DFT results

R-type 2L-BN in a sliding-induced stacking transition from Ab Bc to Ab Ca, +4% in-plane biaxial strain, sites labeled bottom to top, uppercase for anions and lowercase for cations by LDA (remark: not checked against measurements) -> formation energy of a shear domain wall within the FK model 0.775 eV/nm, tensile domain wall energy γDW from the Frenkel-Kontorova model 1.174 eV/nm, tensile domain wall thickness in the FK model 9.02 nm